formula, space group, system, functional, surface energy σ [J m⁻²]
Ca2SeS, P63/mmc, (10-13) surface, r2SCAN+rVV10, 0.9
Pd2TiIn, Fm-3m, (110) surface, DFT (r2SCAN), 1.4
Cs16Ag7Bi8RhCl48, Fm-3m, (111) surface, DFT (r2SCAN), 0.2
ZnTiN2 (zinc titanium nitride), P2_1, (10-2) face, r2SCAN+rVV10, 1.8